Computed values

According to HSE06, In3Cu4Ni4Pd (space group P3m1) (external pressure of 6 GPa) has a volume of 13.2 Å³/atom.
At the PBEsol level, CuNa5N2 (space group I4/mmm) shows a volume of 22.9 Å³/atom.
At the PBEsol level, TiCu2SrS4 (space group I222) (external pressure of 3 GPa) shows a volume of 18.8 Å³/atom.
According to PET-MAD-S 1.6 (machine-learned potential), Sn6S2SeTe3 (space group C2/m) has a volume of 28.9 Å³/atom.